trigonal IrScYO6 (space group P-31c) by r2SCAN shifted to the HSE06 gap → zero-frequency electronic refractive index 2.50, electronic contribution to the dielectric constant 6.24, index of refraction at 589 nm 3.31, Δn(λ → ∞) 0.123, birefringence value (Δn) at λ = 589 nm 0.220, photon energy at which the direct absorption coefficient reaches 1 μm⁻¹ 1.98 eV
triclinic SbO5S (space group P-1) by r2SCAN shifted to the HSE06 gap → zero-frequency electronic refractive index 1.93, electronic contribution to the dielectric constant 3.73, index of refraction at 589 nm 2.03, Δn(λ → ∞) 0.330, birefringence value (Δn) at λ = 589 nm 0.462, Vd 11
triclinic W2Ni2CaSr3O12 (space group P1) by r2SCAN+U shifted to the HSE06 gap → zero-frequency electronic refractive index 2.13, electronic contribution to the dielectric constant 4.53, index of refraction at 589 nm 2.19, Δn(λ → ∞) 0.011, birefringence value (Δn) at λ = 589 nm 0.011, Vd 24
chalcopyrite silver thioaluminate by r2SCAN shifted to the HSE06 gap → zero-frequency electronic refractive index 2.27, electronic contribution to the dielectric constant 5.13, index of refraction at 589 nm 2.36, Δn(λ → ∞) 0.058, birefringence value (Δn) at λ = 589 nm 0.064, Vd 19 [experiment: refractive index = 2.3 (chalcopyrite)]
Pb2ScUS6 (space group P21/c) by r2SCAN shifted to the HSE06 gap → zero-frequency electronic refractive index 2.91, electronic contribution to the dielectric constant 8.47, index of refraction at 589 nm 3.41, Δn(λ → ∞) 0.046, birefringence value (Δn) at λ = 589 nm 0.158, photon energy at which the direct absorption coefficient reaches 1 μm⁻¹ 2.16 eV
monoclinic AuMnTlCl6 (space group C2) by r2SCAN+U+rVV10 shifted to the HSE06 gap → zero-frequency electronic refractive index 2.11, electronic contribution to the dielectric constant 4.45, index of refraction at 589 nm 2.16, Δn(λ → ∞) 0.387, birefringence value (Δn) at λ = 589 nm 0.472, photon energy at which the direct absorption coefficient reaches 1 μm⁻¹ 1.72 eV
trigonal Ca2RaAs2 (space group P-3m1) by r2SCAN+rVV10 shifted to the HSE06 gap → zero-frequency electronic refractive index 2.54, electronic contribution to the dielectric constant 6.45, index of refraction at 589 nm 2.97, Δn(λ → ∞) 0.056, birefringence value (Δn) at λ = 589 nm 0.035, photon energy at which the direct absorption coefficient reaches 1 μm⁻¹ 2.19 eV
LiAc4PtO8 (space group Cmmm) by r2SCAN shifted to the HSE06 gap → zero-frequency electronic refractive index 2.21, electronic contribution to the dielectric constant 4.90, index of refraction at 589 nm 1.87, Δn(λ → ∞) 0.243, birefringence value (Δn) at λ = 589 nm 0.516, photon energy at which the direct absorption coefficient reaches 1 μm⁻¹ 1.69 eV
Cs3Sn2I2Cl5 (space group I4/mmm) by r2SCAN+rVV10 shifted to the HSE06 gap → zero-frequency electronic refractive index 2.11, electronic contribution to the dielectric constant 4.47, index of refraction at 589 nm 2.30, Δn(λ → ∞) 0.016, birefringence value (Δn) at λ = 589 nm 0.061, photon energy at which the direct absorption coefficient reaches 1 μm⁻¹ 1.79 eV
orthorhombic Sb2Te2S (space group Pnma) by r2SCAN+rVV10 shifted to the HSE06 gap → zero-frequency electronic refractive index 6.61, electronic contribution to the dielectric constant 43.7, index of refraction at 589 nm 4.06, Δn(λ → ∞) 5.656, birefringence value (Δn) at λ = 589 nm 3.358, photon energy at which the direct absorption coefficient reaches 1 μm⁻¹ 0.45 eV
cubic NbCrRa2O6 (space group Fm-3m) by r2SCAN+U shifted to the HSE06 gap → zero-frequency electronic refractive index 2.24, electronic contribution to the dielectric constant 5.03, index of refraction at 589 nm 2.32, Vd 23, photon energy at which the direct absorption coefficient reaches 1 μm⁻¹ 4.14 eV, computed absorption onset relative to the band gap 0.49 eV
trigonal gadolinium oxyselenide (space group P-3m1) by r2SCAN shifted to the HSE06 gap → zero-frequency electronic refractive index 2.27, electronic contribution to the dielectric constant 5.14, index of refraction at 589 nm 2.34, Δn(λ → ∞) 0.042, birefringence value (Δn) at λ = 589 nm 0.045, Vd 23